Computed values

CaTiRhAgBi3 (space group #6) was studied in r²SCAN, where its E_form equals -0.47 eV/atom.

Within r2SCAN+rVV10, TbSn3Bi5 (space group #160) is found to have an E_form of -0.14 eV/atom.

NaLiCuOF2 (space group #1) was studied in r²SCAN, where its E_form equals -2.24 eV/atom.

Within r2SCAN+rVV10, BaAgSb (space group #189) is found to have an E_form of -0.78 eV/atom.

Within r²SCAN, Zn2SbN3 (space group #44) is found to have an E_form of 0.04 eV/atom.

NaLi7I8 (space group Fm-3m) was studied in r²SCAN, where its E_form equals -1.38 eV/atom.

Within r²SCAN, ZrCo3Ge3 (space group #69) is found to have an E_form of -0.28 eV/atom.

Within r2SCAN+U, CuCoScF7 (space group #2) is found to have an E_form of -2.92 eV/atom.

Ca3SnO4 (space group #12) was studied in r²SCAN, where its E_form equals -2.73 eV/atom.

Within r2SCAN+rVV10, LiYTeS (space group #156) is found to have an E_form of -1.74 eV/atom.

Ti2MoAs5 (space group #12) was studied in r2SCAN+rVV10, where its E_form equals -0.64 eV/atom.

Within r2SCAN+rVV10, AgCuFe2Te4 (space group I-4) is found to have an E_form of -0.04 eV/atom.

Zn2MoSiN4 (space group #6) was studied in r²SCAN, where its E_form equals -0.56 eV/atom.

Within r2SCAN+rVV10, Hf3P2S3 (space group #12) (spin-unpolarized) is found to have an E_form of -1.44 eV/atom.

ZrRuTe (space group F-43m) was studied in r²SCAN, where its E_form equals -0.80 eV/atom.

Within r²SCAN, Sr2TiSiO6 (space group P212121) is found to have an E_form of -3.31 eV/atom.

wurtsalt ZnZrN2 was studied in r²SCAN, where its E_form equals -1.12 eV/atom.

Within r²SCAN, Ni2NbSi (space group #62) is found to have an E_form of -0.54 eV/atom.

YSbO3 (space group #62) was studied in r²SCAN, where its E_form equals -2.57 eV/atom.

Within HSE, BeInAl2SiN5 (space group #9) is found to have an E_form of -1.04 eV/atom.

Ba5Bi2O2 (space group P4/mmm) was studied in r2SCAN+rVV10, where its E_form equals -1.93 eV/atom.

Au4PCl (space group P3) was studied in r2SCAN+rVV10, where its E_form equals -0.14 eV/atom.

ZrTi3Mn4Fe4 (space group #160) was studied in r²SCAN, where its E_form equals -0.15 eV/atom.

Within r²SCAN, BaVC (space group #13) is found to have an E_form of -0.33 eV/atom.

Within r²SCAN, Mn3Ni14Be8Si3 (space group #129) is found to have an E_form of -0.45 eV/atom.

MgZrSe3 (space group #11) was studied in r2SCAN+rVV10, where its E_form equals -1.52 eV/atom.

Cu2Pd3Te4 (space group P-3m1) was studied in r2SCAN+rVV10, where its E_form equals -0.22 eV/atom.

TmFePd6 (space group #123) was studied in r²SCAN, where its E_form equals -0.54 eV/atom.

Mo5N6 (space group #193) was studied in r2SCAN+rVV10, where its E_form equals -0.54 eV/atom.

Within r²SCAN, WCuSi2 (space group #194) is found to have an E_form of 0.09 eV/atom.

Within r²SCAN, VTlH (space group #25) is found to have an E_form of -0.15 eV/atom.

Ac8Ru4O19 (space group P-4) was studied in r²SCAN, where its E_form equals -2.77 eV/atom.